At the LAK on r2SCAN geometries level, an In atom (neighbours O at 2.11, 2.18, 2.18 and 2.20 Å; H at 1.79 Å; nearest metal Ga at 2.82 Å; 1.79 Å from the defect) at interstitial H (charge -1; as H on metal; nearest metals In at 1.8 Å, In at 2.1 Å, Ga at 2.7 Å, Ga at 2.8 Å and In at 3.2 Å) in amorphous In-Ga-Zn oxide (In:Ga:Zn = 2:3:1) (remark: such values missed their lab check, which had only other elements; a learned potential made the glass; the structure isn't a minimum in HSE06; usually not the lowest form at this charge; includes a lasting rearrangement of the glass) shows a ¹¹⁵In nuclear quadrupole coupling constant (C_Q) of 188 MHz and an electric field gradient asymmetry parameter of 0.07.
At the HSE06 level, Ta-on-Hf substitutional defect near the amorphous HfO2/amorphous SiO2 heterointerface (distance to interface 2 = 0.1 Å, in a-HfO2, O coordination number 7) (remark: one site in one model; includes a wider rearrangement of the stack; this method missed its lab check) shows a thermodynamic charge-state transition energy (+1/-1) measured from the valence band top of amorphous HfO2 of 4.16 eV, an Ec − E(+1/-1), amorphous HfO2 of 1.39 eV, a thermodynamic charge-state transition energy (+1/-1) measured from the valence band top of amorphous SiO2 of 4.63 eV and an Ec − E(+1/-1), amorphous SiO2 of 2.85 eV.
According to r2SCAN+rVV10//rev-vdW-DF2, Mo(C6H6)2 on the (321) surface of molybdenum precovered with 1.2 C6H6 species per nm² (surface cell area 1.67 nm²) (remark: the same calculation in rev-vdW-DF2 missed its lab check on clean surfaces; an adsorbate's ring lies on the surface, and has nearly left its metal) has an energy of adsorption (negative = exothermic) of -5.03 eV and an adsorption energy relative to that on the clean surface (positive = destabilized) of 0.83 eV.
According to PBEsol on HSE06 geometries, Al on Hf's site next to Nb on Hf's site in monoclinic HfO2 [P21/c] (charge +1, spin 1/2, about C1 symmetry, nucleus: Nb with 7 O at 1.94 to 2.27 Å, part of the defect, 4.04 Å from the atom with the most spin) (remark: transition-metal guests' couplings missed their lab check; a lower, rearranged state exists) has an A_iso(⁹³Nb) of -0.60 MHz and an anisotropic hyperfine constant b of ⁹³Nb (A∥ = a + 2b) of 0.31 MHz.
According to PBE0-D3(BJ)/SMD//B3LYP-D4 with 12 explicit outer waters, the aqueous deprotonation step [Mg(C2H5O7P2)(H2O)4]⁻ → [Mg(C2H4O7P2)(H2O)4]²⁻ + H⁺ (ligand, in any protonation state: 1-hydroxyethane-1,1-diphosphonate) (remark: the same calculation in ωB97M-V/SMD missed its lab check; the method's mean absolute error on like measurements is 2.2 log units) has a pKa value at 25 °C of 6.2.
At the RPBE//r2SCAN+rVV10 level, the etch step (*Ge)GeI3 + I2(g) → *GeI + GeI4(g) (I2 breaking the last Ge-Ge back bond; once the site has reacted with 2 HI) on Ge(111) with a full layer of H, one on each top Ge atom (1.25 nm² surface cell) (remark: not checked against measurements) shows an adsorption energy of the unreacted molecule (negative = exothermic) of -0.01 eV and a ΔEr from isolated reactants to desorbed products of -1.51 eV.
At the RPBE//rev-vdW-DF2 level, the reaction SiCl2SiCl3* → SiCl3* + SiCl2* on Si-terminated HfSi(210) (axes b < c < a) (remark: the saddle is mainly another motion than the bond's breaking; further bonds break past the saddle) shows a transition-state energy relative to the adsorbed reactant of 1.02 eV.
According to r²SCAN, diffusion of interstitial germanium in MoP [P-6m2] has a Bader atomic charge of germanium in the transition-state configuration of -0.07 e, a magnetic moment of Ge at the transition state of 0 μ_B, a relaxation volume at the saddle point of 18.6 Å3, a minimum Ge-P distance at the transition state of 2.27 angstrom and a minimum Ge-Mo distance at the transition state of 2.44 angstrom.